First-principles data

Formula & Space group & Case & Theory & Remark & Result \\
\hline
Hf1 Si1 W1 & Pnma & substitutional Ru impurity at the Hf site, on 1 of 8 sublattice sites & DFT-HSE06 & - & substitution energy 2.26 eV \\
Cu2 Ir1 Ni3 & P3̄m1 & - & MVS & doubtful & net moment 0.56 μB per atom \\
Ni4CuAl3 & P4/mmm & - & PET-OMat-S (machine-learned potential) & - & volume 11.8 Å³ per atom \\
SnGe8Si3 & Pmm2 & neutral Si vacancy (site 2 of 3), 24-atom cell, from the pure elements & DFT-PBEsol & - & defect formation energy 2.52 eV \\
Mo1 S2 Se2 V1 & P6̄m2 & neutral Se-on-Mo antisite, relative to the pure elements, supercell of 24 atoms & PET-OMat-S (machine-learned potential) & doubtful: it includes the strain energy of another functional's geometry & defect formation energy 4.93 eV \\
Ta1 W5(110) surface & C2/m & film 6.0 angstroms in thickness & r2SCAN+SOC & - & work function 4.19 eV \\
B2 Pt6 Y1 & P6/mmm & neutral Y-site vacancy, relative to the pure elements, supercell of 54 atoms & optB88-vdW & doubtful: it includes the strain energy of another functional's geometry & defect formation energy 5.54 eV \\
CdGa4O7 & C2/c & - & GAM & - & mean electronic relative permittivity 3.490; long-wavelength refractive index (mean over directions) 1.868 \\